DFT results

Cd2Al7GeAs8S2 [Pm], near configuration by r2SCAN+D3(BJ) => calculated E_gap (HOMO-LUMO) 0.000 eV
Cu2HgSnS4 [I-42m], Al atom occupying a Cu lattice site, dopant: Al, 10% by r2SCAN+rVV10 => calculated E_gap (HOMO-LUMO) 0.000 eV
ordered Cd0.125Zn0.875S [Pm], As atom occupying a S lattice site (site 6 of 8), 1 out of 16 by DD-PBE0 => calculated E_gap (HOMO-LUMO) 0.000 eV
ordered CuInS1.5Te0.5 [C2], Zn atom occupying a Cu lattice site, 1 out of 8 by vdW-DF2 => calculated E_gap (HOMO-LUMO) 0.000 eV
CdHg3Te4 [P-4m2] by MS-B86bl => calculated E_gap (HOMO-LUMO) 0.000 eV
HfTiPtS6 [P3m1], As atom occupying a S lattice site (site 6 of 6), 1 out of 24 by r2SCAN+D3(BJ) (remark: doubtful: the moment doesn't fit the electron count, so bands are partly filled on this k-mesh) => calculated E_gap (HOMO-LUMO) 0.000 eV
Cs2Ni3S4 [P63/mmc], Bi substituting for Ni, 1 in 12 by hybrid DFT (HSE06) => calculated E_gap (HOMO-LUMO) 0.000 eV
scandium(III) telluride [P-1], As atom occupying a Te lattice site (site 1 of 6), 1 out of 24 by hybrid DFT (HSE06) => calculated E_gap (HOMO-LUMO) 0.000 eV
ordered In0.625Ga0.375As [Pm], Te atom occupying an As lattice site (site 4 of 8), 1 out of 16 by TM => calculated E_gap (HOMO-LUMO) 0.000 eV
InGa5As3Sb3 [Pm], Pb atom occupying a Ga lattice site (site 5 of 5), 1 out of 10 by optPBE-vdW => calculated E_gap (HOMO-LUMO) 0.000 eV
ordered GaAs0.75Sb0.25 [Cm], Te atom occupying a Sb lattice site (site 2 of 2), 1 out of 6 by r2SCAN+D3(BJ)-ATM => calculated E_gap (HOMO-LUMO) 0.000 eV
Tl2InTiCl6 [R-3], Br substituting for Cl, 1 in 18 by HISS => calculated E_gap (HOMO-LUMO) 3.460 eV, total magnetic moment per cell 3 Bohr magnetons, largest single-site spin moment (m_max) 0.885 Bohr magnetons